Compound  Space group  Case  Functional  Remark  Result
MnO4Pd  -  ultrathin sheet  HSE06 hybrid DFT  -  valence band maximum below the vacuum level 9.20 eV
monoclinic K2Mg3P4Si  C2  Cu-for-Mg substitution (site 1 of 3), 1 out of 9  r2SCAN+SOC  -  substitution energy 1.85 eV
tetragonal GeMnSc  P4/nmm  -  r2SCAN meta-GGA  doubtful  isotropic shear modulus μ (Hill approximation) 68.27 GPa; VRH-averaged elastic modulus E 164.2 GPa; elastic stiffness c11 162.3 GPa; elastic stiffness c12 72.97 GPa; elastic stiffness c13 40.41 GPa; elastic stiffness c33 196.7 GPa
tetragonal AuC2K  P4/mmm  (110) face, 14.9 Å thin film  TPSS  doubtful: it includes the strain energy of another functional's geometry  γ_surf 0.11 J m-2
MgHg4Te5  Cm  Al substituting for Hg (site 3 of 4), 1 in 12  GAM  doubtful: it includes the strain energy of another functional's geometry  substitution energy 0.56 eV
Zn2TiO4  P4322  Ag substituting for Zn (6-fold site), 1 in 8  DFT (PBEsol)  -  substitution energy 3.53 eV
hexagonal Pb3Zr5  P63/mcm  neutral missing Pb atom, calculated in a cell of 32 atoms  DFT (PBEsol)  -  electronic density of states near the Fermi level (within about 0.4 eV) 0.809 states/eV per atom
orthorhombic ordered Ta0.75Nb0.25S2  Immm  -  HISS  -  calculated band gap 0.00 eV